[r²SCAN] C4 Ca3 Rh1 in C2/m: net magnetization = 0.0 μB per atom
[r²SCAN+rVV10] S2 Sr1 in I4/mcm: net magnetization = 0.0 μB per atom
[r²SCAN] Ga5 V2 in P4/mbm: net magnetization = 0.0 μB per atom
[r²SCAN] Cu3 La1 in Cmcm: net magnetization = 0.0 μB per atom
[r²SCAN+rVV10] Ge1 Hf2 in I4/mcm: net magnetization = 0.0 μB per atom
[r²SCAN] H-LaBO3: net magnetization = 0.0 μB per atom
[r²SCAN] LiSc2O3 in Cmmm: net magnetization = 0.0 μB per atom
[r²SCAN+rVV10] Li2Ti3O7 in P21/m: net magnetization = 0.0 μB per atom
[r²SCAN+U] Cd2 Ni3 O8 in C2/m: net magnetization = 0.0 μB per atom
[r²SCAN+rVV10] Hg1 S2 Zn1 in R3m: net magnetization = 0.0 μB per atom
[HSE] Au1 B1 O4 Zn2 in I-42m: net magnetization = 0.0 μB per atom
[r²SCAN] Ca1 O9 Zr4 in C2/m: net magnetization = 0.0 μB per atom